At the HSE06@PBE level, the (100) surface of CsRbSe (space group P4/nmm) (8.6 Å film) shows a calculated band gap E_g of 2.2 eV.

At the PBEsol+D3(BJ)-ATM level, a sheet of 1T-TiTe2 (1-layer slab) shows an energy of cleavage of 0.9 J m-2.

At the SevenNet-0 (machine-learned potential) level, Si substituting for In in CuPt-ordered InAlP2 (space group R3m) (1 in 7) shows a substitution energy of -0.2 eV.

According to GGA-PBEsol, the (010) facet of C54-TiSi2 (film 4.1 angstroms in thickness) has a mean density of states in a window of roughly ±0.2 eV centred on E_F of 0.769 states/eV per atom.

According to GGA-PBEsol, the (110) facet of diamond cubic Si (space group Fd-3m) (7.7-Å-thick slab passivated with hydrogen) has an ionisation energy of 4.7 eV.

According to GGA-PBEsol, ScAl3N4 (space group P-43m) has a highest Γ-point phonon frequency of the simulation cell of 708.2 cm⁻¹ and a ΔH_mix relative to AlN (F-43m) and ScN (F-43m) of 79.40 meV per atom.

According to GGA-PBE, the (100) facet of W4BO (space group I-4m2) (film 8.7 angstroms in thickness) has a work function Φ of 4.5 eV.

At the HSE06 level, a sheet of AsSbCl3I3 (space group P3) (1-layer slab) shows a calculated band gap E_g of 3.8 eV.

At the GGA-PBEsol level, GaF3 (space group Pm-3m) (remark: doubtful) shows a harmonic average of the effective mass of holes over crystal directions of 3.015 m₀.

According to r2SCAN+rVV10, Hf2Ti2NbC2N3 (space group Imm2) (remark: doubtful: it includes the strain energy of another functional's geometry) has a ΔH_mix relative to Hf2Ti2NbN5 (Imm2) and Hf2Ti2NbC5 (Imm2) of -60.43 meV per atom.

At the PET-OMAD-S (machine-learned potential) level, NbSSe (space group P63mc) (remark: doubtful: it includes the strain energy of another functional's geometry) shows a formation energy of -1.0 eV per atom.

At the LDA level, the point defect Bi_Sn (site 1 of 2) in Au3Ag3Sn2 (space group P-6m2) (16.7% Bi substitution) (remark: doubtful) shows a mean density of states in a window of roughly ±0.4 eV centred on E_F of 0.318 states/eV per atom.